isolated neutral Sn–Ba diatomic system, lowest potential curve found, separated-atom asymptote set to zero / scalar-relativistic MP2 (remark: not checked against measurements) / interaction energy at a separation of 1 Å 318.2 eV / interaction energy at a separation of 1.1 Å 209.5 eV / interaction energy at a separation of 1.2 Å 141.9 eV / interaction energy at a separation of 1.3 Å 98.11 eV / interaction energy at a separation of 1.4 Å 68.60 eV / interaction energy at a separation of 1.5 Å 48.08 eV
amorphous In-Ga-Zn oxide (In:Ga:Zn = 3:1:1), O atom (neighbours In at 2.04 Å (which has 5 O), In at 2.08 Å (5 O), In at 2.11 Å (5 O); 2.85 Å from the defect) at an O vacancy holding one H (charge -1; as H on metal; the missing O was bonded to 2 In and 1 Zn; nearest metals In at 1.6 Å, In at 2.1 Å, In at 2.2 Å, Zn at 2.6 Å and Zn at 3.1 Å) / HSE06 ΔSCF on r2SCAN geometries (remark: not checked against measurements; a learned potential made the glass; it may ionize in a larger cell; metals trap two of the electrons, and in HSE06 such forms are almost never as stable as charge +1; without the cell's charged background, about 0.2 eV higher per unit of positive charge) / O 1s core-level binding energy shift relative to the O average in the defect-free film -0.22 eV